DFT results

Calculations on magnesium fluorotitanate [P-31c, no. 163] with SCAN (remark: doubtful: it includes the strain energy of another functional's geometry) yield an enthalpy of formation of -3.78 eV atom⁻¹.

Calculations on Cd3SnMgSe5 [R3m] with PET-OMat-S (machine-learned potential) yield an enthalpy of formation of -0.61 eV atom⁻¹.